Zn2Ga3Al3 in Immm
functional: vdW-DF3-opt2
remark: doubtful: it includes the strain energy of another functional's geometry
energy of formation: 0.05 eV/atom

β-TiCu4(100) surface, 6.7 Å thin film
functional: r2SCAN
mean distance to the nearest neighbour: 2.472 Å
distance between the film's outermost nuclei: 5.225 Å
shortest distance between two atoms: 2.411 Å

monoclinic In3GaTeSe3 in Cm, #8, S_Te defect (next to 3 In), 1 out of 6
functional: PET-OMat-S+D3(BJ) (machine-learned potential)
substitution energy: -0.92 eV

rhombohedral Pb4S2SeTe(10-10) surface in R-3m, #166, 5.0 Å thin film
functional: HSE12
ionization energy: 5.30 eV

Rh2CoSe6 in C2/m, (110) surface, 14.3 Å film
functional: r2SCAN
work function: 5.43 eV

tetragonal Zr4WZn3(110) surface in P4/mmm, #123, 4.7 Å thin film
functional: r2SCAN+SOC
density of states within about 0.2 eV of the Fermi level: 0.971 states/eV per atom

Ni3PtPd8Tl4 in I4/mmm
functional: PBEsol
theoretical band gap: 0.00 eV

tetragonal Sc3Pd12In in P4/mmm, #123, Zn_Pd defect (site 4 of 5), 4.17% Zn doping
functional: r2SCAN
lattice constant a: 3.959 Å
lattice constant c: 16.07 Å
mean distance from the doped site to its 12 nearest neighbours: 2.812 Å
change in volume per atom: -0.176 %

orthorhombic Ti3Ir2NiInAl2(010) surface in Amm2, #38, 12.5 Å thin film
functional: TASK
density of states within about 0.2 eV of the Fermi level: 0.635 states/eV per atom

trigonal Hf2VN3 in P-3m1, #164, Hf_V^{0} defect, vs. pure elements, 24 atoms/cell
functional: PBEsol
remark: doubtful
defect formation energy: -1.39 eV

tetragonal HfCo4As2 in P4_2/mnm, #136, Sn_As defect, 1 out of 8
functional: PBEsol
substitution energy: 1.72 eV

tetragonal Ta2Si (ditantalum silicide) in I4/mcm, #140, Be_Si defect, 12.5% Be doping
functional: MVS
density of states within about 0.4 eV of the Fermi level: 0.476 states/eV per atom